Calculated properties

1. scheelite-type BaWO4 (space group I41/a): B3LYP calculated minimum vertical gap between the valence and conduction bands 6.65 eV, ρ<sub>calc</sub> 6.08 g cm⁻³, energy above the convex hull of competing phases -156 meV per atom; vs lab value: density 6.4 g/cm³ (tetragonal)
2. NdOSe (space group Cmce, no. 64): HSE06 (remark: 4f levels left out) calculated minimum vertical gap between the valence and conduction bands 2.23 eV, calculated band gap with SOC 1.21 eV